Computed values

## Ba2LaAcO4Cl2 in Amm2
B3LYP results
strong-absorption onset (α = 10 μm⁻¹): 6.170 eV
power reflection coefficient at 589 nm: 9.237 %
n at 589 nm: 1.873
extinction coefficient k at 589 nm: 0.000
n at 193 nm: 2.409
extinction coefficient k at 193 nm: 0.235

## delafossite YCuO2 in R-3m, rhombohedral
HSE06 results
calculated lowest direct bandgap: 4.071 eV
direction-averaged hole mass mh (harmonic mean): 2.632 m_e

## RhPdP in P4/nmm, tetragonal
SevenNet-l3i5 (machine-learned potential) results
average volume per atom: 14.7 Å3/atom

## Ag2B2S2TeSe in C2
PBEsol results
bulk modulus: 80 GPa